Calculated properties

1. In<sub>2</sub>B<sub>2</sub>NAs<sub>3</sub> (Amm2, no. 38): optB88-vdW (remark: doubtful) density of electronic states g(E) within roughly 0.2 eV on either side of the Fermi level 0.404 states/eV per atom
2. Ti<sub>2</sub>ZrHfO<sub>8</sub> (Cm, no. 8), -0.8% (001) biaxial strain: hybrid DFT (HSE06) theoretical lowest direct bandgap 4.543 eV